First-principles data

| formula | symmetry | functional | real part of the dielectric function at 633 nm | ε2 at 633 nm |
|---|---|---|---|---|
| tetragonal intermetallic Pd₉AuZn₂ | P4/mmm | r2SCAN | -11 | 17 |
| hexagonal intermetallic Ti₃Rh₂Pd₃ | P6̄2m | r2SCAN | 3.7 | 21 |
| trigonal intermetallic SrScGa₂Al₂ | P3̄m1 | r2SCAN | 0.90 | 19 |
| tetragonal NbSiP | I4/mmm | r2SCAN | 4.4 | 18 |
| LiMgPdSn-type MnCoNiAl | - | r2SCAN | 10 | 21 |
| Y2PtAgGa4 | Amm2 | r2SCAN | -0.16 | 21 |
| hexagonal intermetallic BaSrIn₄ | P6̄m2 | r2SCAN | -12 | 31 |
| orthorhombic intermetallic CuAu₂Zn₃ | Cmmm | r2SCAN | -16 | 12 |
| Al8C3N4 | R-3m | r2SCAN | 4.9 | 0.16 |
| HfTi2 | P6/mmm | r2SCAN | 1.4 | 29 |
| orthorhombic intermetallic MgPd₅Pt₆ | Immm | r2SCAN | -20 | 21 |
| PdRhTe | Pnma | r2SCAN | -2.7 | 21 |
| rhombohedral palladium iridium telluride PdIrTe₆ | R3̄ | r²SCAN+rVV10 | -8.6 | 30 |
| orthorhombic intermetallic Mn₂Ni₃Ir₃ | Pmmm | r2SCAN | -6.0 | 34 |
| ZrVPd6 | P4/mmm | r2SCAN | 15 | 40 |
| hexagonal intermetallic Ti₆Sn₅ | P6₃/mmc | r2SCAN | 2.1 | 17 |
| cubic niobium zinc nitride Nb₃Zn₂N | P4₁32 | r2SCAN | 4.1 | 28 |
| tetragonal intermetallic Rh₂GaSn | P4/mmm | r2SCAN | 1.7 | 19 |
| monoclinic nickel cobalt selenide NiCoSe₄ | C2/m | r²SCAN+rVV10 | -0.33 | 19 |
| YPdPtSi2 | P4/nmm | r2SCAN | -3.7 | 10 |
| La2Pd2Sn | P4/mbm | r2SCAN | -0.95 | 13 |
| orthorhombic intermetallic Sr₂Ni₂Rh | Immm | r2SCAN | -0.68 | 16 |
| Rh5Ga2Ge | Pbam | r2SCAN | -0.53 | 33 |
| hexagonal Pd₆Si₂B | P6̄2m | r2SCAN | 5.8 | 15 |
| tetragonal La₂NiIrB₂N₂ | P4̄m2 | r2SCAN | 5.3 | 9.5 |
| orthorhombic intermetallic CoPd₂ | Immm | r2SCAN | -12 | 26 |
| rhombohedral zinc indium phosphide ZnInP | R3̄m | r2SCAN | 8.2 | 32 |
| tetragonal intermetallic Sc₂RuZn₄ | P4/nmm | r2SCAN | 2.4 | 24 |
| monoclinic Hf₄PTe₅ | C2/m | r²SCAN+rVV10 | 7.5 | 19 |
| NbWMo | C2/m | r2SCAN | -2.5 | 25 |
| tetragonal intermetallic CaAu₄Ga₄ | P4₂/nmc | r2SCAN | -14 | 22 |
| orthorhombic yttrium nickel silicide Y₂Ni₂Si₃ | Cmcm | r2SCAN | 5.0 | 19 |